DFT results

(100) tetragonal NbNiAl$_2$ surface [I$\bar{4}$m2], 7.6 Å slab | DFT (PBE) | WF: 4.01 eV
Sr2Ca2Bi2O [Imm2], (100) surface, 7.2 Å film | r2SCAN meta-GGA | WF: 3.34 eV
L11 NiCu [R-3m], (10-10) surface, 3.5 Å film | DFT-LDA | WF: 5.23 eV
Pb3Sn [P63/mmc], (0001) surface, 11.3 Å film | DFT (PBE) | WF: 3.87 eV